Calculated properties

BEEF-vdW run on TiVB2 (Pmc21) finished: volume per atom = 10 A^3/atom
PBEsol+D3(BJ) run on SiC (silicon carbide) (P3m1), +1% uniaxial deformation along [1-100] finished: calculated Eg^dir = 2.710 eV; vs expt.: unstrained SiC (3C, F-43m): smallest direct gap 6.0 eV (298 K)